Computed values

Calculations on the reaction Hf(C2H5)2* + 2 F* → Hf vacancy + HfF2(C2H5)2(g) at a top Hf atom (originally bonded to 6 F) on HfF4(-111) (1.78 nm² cell) with HSE06-D3(BJ)//r2SCAN+rVV10 (remark: not checked against measurements) yield an E<sub>des</sub> of the etch product of 2.87 eV.
Calculations on the reaction Hf(TMEDA)* + 4 F* → Hf vacancy + HfF4(TMEDA)(g) (TMEDA = tetramethylethylenediamine) at a top Hf atom (originally bonded to 6 F; already out on the surface, 6.3 Å from its lattice site) on fluorinated monoclinic HfO<sub>2</sub>(-111) surface at a F coverage of 18.3 nm⁻² (for a reconstructed variant of the surface, lateral cell area 1.31 nm²) with r2SCAN+rVV10 (remark: not checked against measurements; the surface has many rebuilt forms, and lower ones may exist; the surface is metastable, as it has a lower form) yield an E<sub>des</sub> of the etch product of 3.36 eV.
With RPBE//r2SCAN+rVV10, we obtain for the reaction Ga(HCOO)3* → Ga(HCOO)3(g) at the added Ga atom (originally bonded to 6 F) on GaF<sub>3</sub>(01-12) with a single GaF<sub>3</sub> unit added (2.01 nm^2 surface supercell) (remark: not checked against measurements; a state is an ion pair, not a neutral adsorbed molecule; a state may be metastable) an E<sub>des</sub> of the etch product of 0.87 eV.
Calculations on the reaction Zr(TMEDA)* + 4 F* → Zr vacancy + ZrF4(TMEDA)(g) (TMEDA = tetramethylethylenediamine) at a top Zr atom (originally bonded to 6 F) on amorphous ZrF4 (1.39 nm² cell) with RPBE//r2SCAN+rVV10 (remark: not checked against measurements; one site of one small amorphous model) yield an E<sub>des</sub> of the etch product of 0.42 eV.
Calculations on the reaction Al(NMe3)* + 3 F* → Al vacancy + AlF3(NMe3)(g) at a top Al atom (originally bonded to 5 F) on alpha-AlF<sub>3</sub> (01-12), 5-fold coordinated site (1.92 nm^2 surface supercell) with rev-vdW-DF2//r2SCAN+rVV10 (remark: not checked against measurements) yield an E<sub>des</sub> of the etch product of 4.46 eV.
With RPBE//r2SCAN+rVV10, we obtain for the reaction NiBr* + Cl* → NiClBr(g) at the added Ni atom (originally bonded to 4 Cl) on NiCl<sub>2</sub>(10-14) with a single NiCl<sub>2</sub> unit added (1.44 nm^2 surface supercell) (remark: not checked against measurements) an E<sub>des</sub> of the etch product of 0.22 eV.
Calculations on the reaction Sr(NMe2)2* → Sr vacancy + Sr(NMe2)2(g) at a top Sr atom (originally bonded to 7 F) on (111) SrF<sub>2</sub> (1.29 nm^2 surface supercell) with HSE06-D3(BJ)//r2SCAN+rVV10 (remark: not checked against measurements) yield an E<sub>des</sub> of the etch product of 5.76 eV.
With r2SCAN+rVV10, we obtain for the reaction Hf(OH)2* + 2 Cl* → Hf vacancy + HfCl2(OH)2(g) at a top Hf atom (originally bonded to 4 O and 3 Cl) on surface-chlorinated monoclinic HfO<sub>2</sub>(-111) (Cl coverage: 9.2 atoms/nm²) (1.31 nm^2 surface supercell) (remark: not checked against measurements; a state may be metastable; includes the strain of a crowded layer; may include a rearrangement of the surface) an E<sub>des</sub> of the etch product of 3.38 eV.
Calculations on the reaction AlCl3(THF)* + 3 H* (on O) → Al vacancy holding 3 H + AlCl3(THF)(g) at a top Al atom (originally bonded to 3 O) on bare α-Al2O3(0001) (1.37 nm² cell) with ωB97M-V//r2SCAN+rVV10 (remark: not checked against measurements; a state may be metastable) yield an E<sub>des</sub> of the etch product of 2.69 eV.
Calculations on the reaction Pd(CF3COO)2* → Pd vacancy + Pd(CF3COO)2(g) at a top Pd atom (originally bonded to 4 Cl) on α-PdCl<sub>2</sub>, (110) surface (1.55 nm^2 surface supercell) with r2SCAN+rVV10 (remark: not checked against measurements) yield an E<sub>des</sub> of the etch product of 3.69 eV.
Calculations on the reaction Hf(C2H5)* + 3 F* → Hf vacancy + HfF3(C2H5)(g) at a top Hf atom (originally bonded to 6 F) on (-111) HfF<sub>4</sub> (1.78 nm^2 surface supercell) with rev-vdW-DF2//r2SCAN+rVV10 (remark: not checked against measurements) yield an E<sub>des</sub> of the etch product of 2.27 eV.
Calculations on the reaction Cd(C2H5)* + F* → Cd vacancy + CdF(C2H5)(g) at a top Cd atom (originally bonded to 7 F) on (111) CdF<sub>2</sub> (1.50 nm^2 surface supercell) with r2SCAN+rVV10 (remark: not checked against measurements; a state may be metastable) yield an E<sub>des</sub> of the etch product of 3.15 eV.
With r2SCAN+rVV10, we obtain for the reaction Zn(CF3COO)2* → Zn vacancy + Zn(CF3COO)2(g) at a top Zn atom (originally bonded to 5 F) on (110) ZnF<sub>2</sub> (1.65 nm^2 surface supercell) (remark: not checked against measurements; a state may be metastable) an E<sub>des</sub> of the etch product of 4.30 eV.
With HSE06-D3(BJ)//r2SCAN+rVV10, we obtain for the reaction Mg(CH3CN)* + 2 F* → Mg vacancy + MgF2(CH3CN)(g) at a top Mg atom (originally bonded to 5 F) on MgF2(110) (1.58 nm² cell) (remark: not checked against measurements) an E<sub>des</sub> of the etch product of 6.10 eV.
With rev-vdW-DF2//r2SCAN+rVV10, we obtain for the reaction Co(C2H5)2* → Co(C2H5)2(g) at the added Co atom (originally bonded to 4 Cl) on CoCl<sub>2</sub>(10-14) with a single CoCl<sub>2</sub> unit added (1.49 nm^2 surface supercell) (remark: not checked against measurements; another spin state is close in energy; its electronic state is in doubt) an E<sub>des</sub> of the etch product of 2.13 eV.
With r2SCAN+rVV10, we obtain for the reaction Cu(CNCH3)2* + 2 Cl* → Cu vacancy + CuCl2(CNCH3)2(g) at a top Cu atom (originally bonded to 4 Cl) on CuCl2(001) (1.67 nm² cell) (remark: not checked against measurements; a lower magnetic state may exist; a state may be metastable; another spin state is close in energy) an E<sub>des</sub> of the etch product of 2.39 eV.
With HSE06-D3(BJ)//r2SCAN+rVV10, we obtain for the reaction Sn(OiPr)3* + F* → Sn vacancy + SnF(OiPr)3(g) at a top Sn atom (originally bonded to 5 O and 1 F) on surface-fluorinated rutile-type SnO<sub>2</sub>(110) with an areal F density of 9.3 nm⁻² (1.29 nm^2 surface supercell) (remark: not checked against measurements; a state may be metastable; sensitive to the slab's thickness) an E<sub>des</sub> of the etch product of 3.38 eV.
Calculations on the reaction La(OH)2* + Cl* → La vacancy + LaCl(OH)2(g) at a top La atom (originally bonded to 8 Cl) on (10-10) LaCl<sub>3</sub> (1.96 nm^2 surface supercell) with rev-vdW-DF2//r2SCAN+rVV10 (remark: not checked against measurements) yield an E<sub>des</sub> of the etch product of 4.96 eV.
Calculations on the reaction In(tfac)3* → In vacancy + In(tfac)3(g) (tfac = trifluoroacetylacetonate) at a top In atom (originally bonded to 6 F) on (01-12) InF<sub>3</sub> (1.17 nm^2 surface supercell) with ωB97M-V//r2SCAN+rVV10 (remark: not checked against measurements; a state may be metastable; crowded by its periodic images) yield an E<sub>des</sub> of the etch product of 2.71 eV.
With HSE06-D3(BJ)//r2SCAN+rVV10, we obtain for the reaction Fe(hfac)2* + F* → Fe vacancy + FeF(hfac)2(g) at a top Fe atom (originally bonded to 5 F) on fivefold-coordinated site on FeF<sub>3</sub>(01-12) (1.33 nm^2 surface supercell) (remark: not checked against measurements; a state may be metastable; crowded by its periodic images) an E<sub>des</sub> of the etch product of 2.16 eV.
Calculations on the reaction Cu(PEt3)* + Cl* → Cu vacancy + CuCl(PEt3)(g) at a top Cu atom (originally bonded to 3 Cl) on CuCl(110) (1.60 nm² cell) with rev-vdW-DF2//r2SCAN+rVV10 (remark: not checked against measurements; the whole slab distorted, so it may not be the real surface) yield an E<sub>des</sub> of the etch product of 1.72 eV.
With r2SCAN+rVV10, we obtain for the reaction GaCl3(N2H4)* + 3 H* (on O) → Ga vacancy holding 3 H + GaCl3(N2H4)(g) at a top Ga atom (originally bonded to 3 O) on bare (010) surface of β-Ga<sub>2</sub>O<sub>3</sub> (1.37 nm^2 surface supercell) (remark: not checked against measurements; a state may be metastable; the surface is metastable, as it has a lower form) an E<sub>des</sub> of the etch product of 3.92 eV.
With rev-vdW-DF2//r2SCAN+rVV10, we obtain for the reaction Mg(SCH3)* + Cl* → Mg vacancy + MgCl(SCH3)(g) at a top Mg atom (originally bonded to 5 Cl) on (10-14) MgCl<sub>2</sub> (1.56 nm^2 surface supercell) (remark: not checked against measurements) an E<sub>des</sub> of the etch product of 3.31 eV.
Calculations on the reaction TiH* + 3 F* → Ti vacancy + TiHF3(g) at a top Ti atom (originally bonded to 4 O and 2 F) on fluorinated anatase TiO<sub>2</sub>(101) surface bearing 10.3 F per nm² (1.16 nm^2 surface supercell) with ωB97M-V//r2SCAN+rVV10 (remark: not checked against measurements; a state may be metastable) yield an E<sub>des</sub> of the etch product of 3.59 eV.
Calculations on the reaction Mn(OCH3)2* → Mn vacancy + Mn(OCH3)2(g) at a top Mn atom (originally bonded to 5 Cl) on (10-14) MnCl<sub>2</sub> (1.58 nm^2 surface supercell) with RPBE//r2SCAN+rVV10 (remark: not checked against measurements) yield an E<sub>des</sub> of the etch product of 1.52 eV.
With ωB97M-V//r2SCAN+rVV10, we obtain for the reaction Sn(CF3COO)4* → Sn vacancy + Sn(CF3COO)4(g) at a top Sn atom (originally bonded to 6 F) on (001) SnF<sub>4</sub> (1.65 nm^2 surface supercell) (remark: not checked against measurements; a state may be metastable) an E<sub>des</sub> of the etch product of 3.30 eV.
Calculations on the reaction NiCl2(NH3)* + 2 H* (on O) → Ni vacancy holding 2 H + NiCl2(NH3)(g) at a top Ni atom (originally bonded to 5 O) on bare (100) facet of NiO (1.38 nm^2 surface supercell) with rev-vdW-DF2//r2SCAN+rVV10 (remark: not checked against measurements) yield an E<sub>des</sub> of the etch product of 2.39 eV.
With ωB97M-V//r2SCAN+rVV10, we obtain for the reaction Hf(acac)3* + F* → Hf vacancy + HfF(acac)3(g) at a top Hf atom (originally bonded to 6 F) on amorphous HfOF<sub>2</sub> (1.39 nm^2 surface supercell) (remark: not checked against measurements; a state may be metastable; crowded by its periodic images; one site of one small amorphous model) an E<sub>des</sub> of the etch product of 4.09 eV.
Calculations on the reaction Ni(tfac)* → Ni(tfac)(g) (tfac = trifluoroacetylacetonate) at the added Ni atom (originally bonded to 3 Ni) on Ni(111) with an adatom (1.30 nm² cell) with RPBE//r2SCAN+rVV10 (remark: not checked against measurements) yield an E<sub>des</sub> of the etch product of 0.66 eV.
With HSE06-D3(BJ)//r2SCAN+rVV10, we obtain for the reaction Ca(OCH3)2* → Ca vacancy + Ca(OCH3)2(g) at a top Ca atom (originally bonded to 7 F) on (111) CaF<sub>2</sub> (1.52 nm^2 surface supercell) (remark: not checked against measurements) an E<sub>des</sub> of the etch product of 6.32 eV.